Calculated properties

[r2SCAN] Mg₂Cd₃Se₃Te₂ (R3m), ε_biax = -4.5% in the (10-10) plane: average electron effective mass = 0.13 mₑ
[PBEsol] InAsF₆ (R-3): average electron effective mass = 0.89 mₑ
[rVV10] GeBr₄ (I-42m), under an applied pressure of 4.5 GPa: average electron effective mass = 0.64 mₑ
[rVV10] C₄H₅N₃Se₅ (P-1): average electron effective mass = 1.38 mₑ